Calculated properties

When rhombohedral BaSr₂V₂O₈ (No. 160) is calculated with PBEsol (remark: doubtful: the cell and its end members may not have kept one structure), the formation energy referenced to the R3̄m phases of Ba₃V₂O₈ and Sr₃V₂O₈ is 16.70 meV/atom.